Simulation summary

Crystal, Symmetry, Theory, Remark, Result
orthorhombic BaSrPb2Zn2N4, #38, PET-MAD-S 1.6 (machine-learned potential), without LO-TO splitting, ω_max(Γ) 739 cm-1
orthorhombic FeCuSi, #63, HSE06 hybrid DFT, -, computed Eg 0.00 eV